Calculated properties

compound & system & method & remark & result \\
\hline
H-terminated Si(110) (apart from the reaction site) & band of the rock of SiH3 bonded to Si (mixed with the rock of SiH2 bonded to two Si; 2 modes per cell) at the reacting site before the step Si2H5* → SiH* + SiH4(g) (at two bonded surface atoms (Si-Si2H5 and Si-H)), A_cell = 1.3 nm² & r2SCAN+rVV10 & - & harmonic band position averaged over modes with intensities as weights 507 1/cm \\
OH-terminated amorphous SiO₂ (4.1 OH nm⁻²) & band of the Si-O stretch of OH bonded to Si (mixed with the motion of the slab's own bonds; bend of OH bonded to Si; the higher in wavenumber of 2 such; one mode per cell) at the reacting site after the step O-H* + O-SiH3* → (O)2SiH2* + H2 (earlier: SiH3(NiPr2) binds at O-H and loses NiPr2 as HNiPr2), A_cell = 1.5 nm² & DFT (PBEsol) & such values missed their lab check in r2SCAN+rVV10; one small patch, and a learned potential made the glass; the product may have lower forms & ν̃_harm 1009 1/cm \\
β-Si3N4(0001) with 6.0 NH2 and 6.0 NH per nm² & band of the scissor of NH2 bonded to Si (3 modes per cell) at the reacting site after the step N-H* + Hf(NMe2)4 → N-Hf(NMe2)3* + HNMe2, 1.5 nm² cell & rev-vdW-DF2 & such values missed their lab check in r2SCAN+rVV10; the product may have lower forms & harmonic band position averaged over modes with intensities as weights 1498 1/cm \\
AlN(10-10), with one NH2 on each top Al and one H on each top N & band of the Al-N stretch of NH bonded to Al and Hf (mixed with the motion of the slab's own bonds; one mode per cell) at the reacting site after the step N-H* + Hf(NMe2)4 → N-Hf(NMe2)3* + HNMe2, 0.9 nm² cell & r2SCAN+rVV10 & noisy force constants; the product may have lower forms & ν̃_harm 817 1/cm \\
α-Al₂O₃ & Cu–C complex (Cuᵢ–C_O), charge -1, C1 symmetry, local vibrational mode: the highest of 2 & DFT (r2SCAN) & its lab check passed, but had no case like this & ν_harm 1033 1/cm; harmonic vibrational wavenumber after ¹²C → ¹³C isotopic substitution of the defect's C 1000 1/cm \\
hydroxylated monoclinic HfO2(-111), with 2.3 terminal OH and 2.3 bridging OH per nm² & band of the torsion of CH3 bonded to N (mixed with the skeletal bend at Si bonded to two C, N and O; the higher in wavenumber of 2 such; one mode per cell) at the reacting site after the step O-H* + SiMe2(NMe2)2 → O-SiMe2(NMe2)* + HNMe2, 1.3 nm² cell & r2SCAN+rVV10 & such values missed their lab check in r2SCAN+rVV10; the product may have lower forms & ν̃_harm 355 1/cm \\
monoclinic Ga₂O₃ & H–Ca complex (Hᵢ–Ca_Ga), charge 0, at a 6-fold site of Ga, C1 symmetry, local vibrational mode: the 2nd highest of 3, a bend or wag of H across its bond to O & HSE06 at r2SCAN's lattice & - & harmonic vibrational frequency (80-site supercell, single k-point) 1324 1/cm \\
4H-SiC & B atom occupying a Si lattice site, 4H polytype, charge -1, C3v symmetry, local vibrational mode: the 2nd highest of 3, 2-fold degenerate, in a phonon gap & PBEsol at r2SCAN's lattice & its lab check passed, but had no case like this & ν_harm 692 1/cm \\